Calculated properties

alpha-quartz SiO2 in P3221, C on Si's site next to Mg on Si's site, charge -2 by r2SCAN (remark: such values missed their lab check) → O 1s XPS binding energy shift from the pristine host (initial-state approximation, one atom 3.0 Å away from the defect center) -3.89 eV, Si 2p XPS binding energy shift from the pristine host (initial-state approximation, one atom 3.2 Å away from the defect center) -1.32 eV, O 1s XPS binding energy shift from the pristine host (initial-state approximation, one atom 3.3 Å away from the defect center) -1.84 eV, Si 2p XPS binding energy shift from the pristine host (initial-state approximation, one atom 3.5 Å away from the defect center) -1.21 eV, Si 2p XPS binding energy shift from the pristine host (initial-state approximation, one atom 3.6 Å away from the defect center) -2.58 eV, Si 2p XPS binding energy shift from the pristine host (initial-state approximation, one atom 3.8 Å away from the defect center) -1.32 eV
monoclinic HfO2 in P21/c, Si on Hf's site next to Si on Hf's site, charge 0 by r2SCAN (remark: such values missed their lab check) → O 1s XPS binding energy shift from the pristine host (initial-state approximation, one atom 4.5 Å away from the defect center) -0.65 eV